(100) La$_2$YNi$_2$B$_2$N$_3$ surface in I4/mmm, No. 139, 3.6 Å film / r2SCAN meta-GGA / surface formation energy: 1.49 J m-2
Sc$_3$BiSe$_4$TeS in Cm, No. 8 / r²SCAN+rVV10 / average distance d$_{avg}$ from Bi to the 6 nearest atoms: 2.966 angstrom / average distance d$_{avg}$ from Sc to the 6 nearest atoms: 2.770 angstrom
CdMn$_2$Br$_6$ (cadmium manganese bromide) in P$\bar{3}$1m, No. 162, two-dimensional crystal, 2 layers / LAK / magnetic moment per atom: 1.11 μ_B/atom
ordered Ta$_{0.5}$Nb$_{0.5}$C in P$\bar{1}$, No. 2 / r2SCAN meta-GGA / density of electronic states g(E) within roughly 0.4 eV on either side of the Fermi level: 0.327 states/eV per atom
CdHg$_6$Te$_7$ (cadmium mercury telluride) in P1, No. 1, neutral antisite cadmium on the mercury sublattice (site 4 of 6), 28-atom cell / PBE0 / calculated widest gap in the density of states around E$_F$: 0.883 eV / calculated energy gap between occupied and unoccupied states: 0.883 eV
BaRh3Ge2 in P6/mmm, As substituting for Ge, 1 in 12 / rev-vdW-DF2 / density of electronic states g(E) within roughly 0.4 eV on either side of the Fermi level: 0.364 states/eV per atom
Ba-Pt-Zn compound BaPt$_2$Zn$_2$ in I4/mmm, No. 139, (100) face, 10.8 Å film / DFT (PBEsol) / surface formation energy: 0.99 J m-2
GaAl3As2Sb2 in P3m1, (11-20) surface, 4.2 Å film / MS1 / electron affinity: 3.69 eV
Cu$_8$Se (copper selenide) in I4/mmm, No. 139, (100) face, 7.8 Å film / r2SCAN meta-GGA / calculated band gap: 0.00 eV
Na$_2$SrCoO$_4$ (sodium strontium cobalt oxide) in I$\bar{4}$, No. 82 / PET-OMat-S+D3(BJ) (machine-learned potential) (remark: without LO-TO splitting) / top zone-centre optical mode: 678 cm-1
La-Ni-Sn compound La$_2$NiSn$_4$ in Amm2, No. 38 / HSE12s / density of electronic states g(E) within roughly 0.2 eV on either side of the Fermi level: 0.367 states/eV per atom
stannite CZGSe, tellurium dopant on a copper site, 1 in 10 / PET-OMAD-S (machine-learned potential) / substitutional energy: 2.23 eV